Calculated properties

compound, space group, theory, result
BaFe2Nb2(PO4)6, R3, r²SCAN+U, elastic modulus c15 -2.8 GPa
Cr8Fe2NiCuS16, R3m, r²SCAN, elastic modulus c11 158 GPa; elastic modulus c12 67.2 GPa; elastic modulus c13 64.1 GPa; elastic modulus c33 143 GPa; elastic modulus c44 25.3 GPa; elastic modulus c14 -4.2 GPa
CuCoFeGe2, Pmma, r²SCAN, elastic modulus c11 295 GPa; elastic modulus c12 66.8 GPa; elastic modulus c13 68.0 GPa; elastic modulus c22 233 GPa; elastic modulus c23 74.8 GPa; elastic modulus c33 240 GPa
PdCoZnO4, Imma, r²SCAN+U, elastic modulus c44 65.1 GPa; elastic modulus c55 60.2 GPa; elastic modulus c66 41.0 GPa